an isolated pair of neutral P and Y atoms, lowest electronic state found, positive if the Y end is positive
functional: scalar-relativistic r²SCAN
electric dipole moment μ(r = 1.8 Å): 3.92 D
electric dipole moment μ(r = 2 Å): 5.88 D
electric dipole moment μ(r = 2.2 Å): 6.95 D

gaseous GeI2, name: diiodogermylene
functional: ωB97M-V without VV10//ωB97X-D3(BJ)
permanent dipole moment: 1.63 D

gaseous SbH2Me, name: dihydrido(methyl)antimony
functional: ωB97M-V without VV10//ωB97X-D3(BJ)
permanent dipole moment: 0.72 D

gaseous Mg(NH2)(NEtMe), name: amido(ethylmethylamido)magnesium
functional: ωB97M-V without VV10//ωB97X-D3(BJ)
permanent dipole moment: 0.64 D

gaseous V(CF3)4
functional: PBE0-D3(BJ)
dipole moment μ: 0.01 D
HOMO energy level: -8.79 eV
calculated energy difference between the LUMO and the HOMO: 6.15 eV
ZPE: 142.5 kJ/mol
molar entropy under standard conditions of pressure, 298 K: 558 J/(mol K)
harmonic frequency of the mode with the highest IR intensity: 1232 cm^-1

gaseous HiPr-amd, name: N,N'-diisopropylacetamidine
functional: ωB97M-V without VV10//ωB97X-D3(BJ)
permanent dipole moment: 2.24 D
mean static electronic polarisability: 18.0 Å3

gaseous TiI3
functional: PBE0-D3(BJ)
dipole moment μ: 0.01 D
HOMO energy level: -7.61 eV
calculated energy difference between the LUMO and the HOMO: 4.33 eV
ZPE: 5.9 kJ/mol
molar entropy under standard conditions of pressure, 298 K: 382 J/(mol K)
harmonic frequency of the mode with the highest IR intensity: 340 cm^-1

neutral He atom interacting with a neutral Lu atom in vacuum, lowest electronic state found, positive when Lu carries the partial positive charge
functional: scalar-relativistic r²SCAN
electric dipole moment μ(r = 1.4 Å): -0.26 D
electric dipole moment μ(r = 1.5 Å): -0.52 D
electric dipole moment μ(r = 1.6 Å): -0.73 D
electric dipole moment μ(r = 1.8 Å): -0.98 D
electric dipole moment μ(r = 2 Å): -1.04 D
electric dipole moment μ(r = 2.2 Å): -0.97 D

neutral Sc atom interacting with a neutral Sr atom in vacuum, lowest electronic state found, positive when Sr carries the partial positive charge
functional: scalar-relativistic r²SCAN
electric dipole moment μ(r = 1.2 Å): 0.11 D
electric dipole moment μ(r = 1.3 Å): 0.13 D
electric dipole moment μ(r = 1.4 Å): 0.21 D
electric dipole moment μ(r = 1.5 Å): 0.34 D
electric dipole moment μ(r = 1.6 Å): 0.56 D
electric dipole moment μ(r = 1.8 Å): 1.26 D

gaseous SiHF3
functional: PBE0-D3(BJ)
total dipole moment: 1.34 D
HOMO energy level: -11.26 eV
calculated ε_LUMO − ε_HOMO: 11.25 eV
zero-point energy: 47.0 kJ/mol
molar entropy in the standard state at 298 K: 278 J/(mol K)

gaseous Ti(OMe)4(OMe2)
functional: PBE0-D3(BJ)
dipole moment μ: 1.30 D
HOMO energy level: -7.25 eV
calculated energy difference between the LUMO and the HOMO: 6.65 eV
ZPE: 653.7 kJ/mol
molar entropy under standard conditions of pressure, 298 K: 614 J/(mol K)
harmonic frequency of the mode with the highest IR intensity: 1150 cm^-1

gaseous Al2C12H38N4, the dimer of Al(tmeda)H3, from the crystal with space group P21/c, 4 formula units per primitive cell
functional: rev-vdW-DF2
permanent dipole moment: 5.80 D
harmonic wavenumber of the lowest-frequency vibrational mode: 15 cm^-1

gaseous Ta(NH2)2, name: diamidotantalum
functional: ωB97M-V without VV10//ωB97X-D3(BJ)
permanent dipole moment: 0.96 D

gaseous BF3(NCMe), name: (acetonitrile)trifluoroboron
functional: ωB97M-V without VV10//ωB97X-D3(BJ)
permanent dipole moment: 8.33 D

gaseous InMe2(hmds), hmds: bis(trimethylsilyl)amido
functional: PBE0-D3(BJ)
dipole moment μ: 1.43 D
HOMO energy level: -6.38 eV
calculated energy difference between the LUMO and the HOMO: 5.68 eV
ZPE: 784.7 kJ/mol
molar entropy under standard conditions of pressure, 298 K: 654 J/(mol K)
harmonic frequency of the mode with the highest IR intensity: 1020 cm^-1

an isolated pair of neutral Li and Pt atoms, lowest electronic state found, positive if the Pt end is positive
functional: scalar-relativistic r²SCAN
electric dipole moment μ(r = 0.9 Å): -2.12 D
electric dipole moment μ(r = 1 Å): -2.57 D
electric dipole moment μ(r = 1.1 Å): -2.72 D
electric dipole moment μ(r = 1.2 Å): -2.73 D
electric dipole moment μ(r = 1.3 Å): -2.76 D
electric dipole moment μ(r = 1.4 Å): -2.84 D